otherwise H-terminated Si(110), reaction SnH4(g) → SnH3* + H* (dissociative adsorption) at two bonded surface atoms (bare Si and bare Si), 1.25 nm² supercell / transition-state theory on r2SCAN+rVV10 (remark: this method missed its lab check on barriers) / log10 of the reaction rate per free site in s⁻¹ from the gas at 1 Torr and 800 °C: 4.3 / log10 of the reaction rate per free site in s⁻¹ from the gas at 1 Torr and 1000 °C: 4.0 / base-10 logarithm of the rate constant (s⁻¹) at 400 °C, with the adsorbed state as the initial state: 11.5 / base-10 logarithm of the rate constant (s⁻¹) at 600 °C, with the adsorbed state as the initial state: 11.7 / base-10 logarithm of the rate constant (s⁻¹) at 800 °C, with the adsorbed state as the initial state: 11.8 / base-10 logarithm of the rate constant (s⁻¹) at 1000 °C, with the adsorbed state as the initial state: 11.8
α-cristobalite SiO2(101) slab terminated by 4.9 single Si–OH groups per nm² of surface, etch step (*O)3Si(CH3) + HCl(g) → (*O)3SiCl + CH4(g) (HCl replacing CH3), cell area 1.63 nm² / transition-state theory on HSE06-D3(BJ)//r2SCAN+rVV10 (remark: r2SCAN+rVV10 missed its lab check on barriers) / log10 of the reaction rate per free site in s⁻¹ from the gas phase at 1 Torr and 25 °C: -26.2 / log10 of the reaction rate per free site in s⁻¹ from the gas phase at 1 Torr and 250 °C: -13.7 / log10 of the reaction rate per free site in s⁻¹ from the gas phase at 1 Torr and 600 °C: -7.0 / log10 of the forward rate constant (s⁻¹) at 25 °C, starting from the adsorbed reactant: -22.4 / log10 of the forward rate constant (s⁻¹) at 250 °C, starting from the adsorbed reactant: -7.4 / log10 of the forward rate constant (s⁻¹) at 600 °C, starting from the adsorbed reactant: 0.5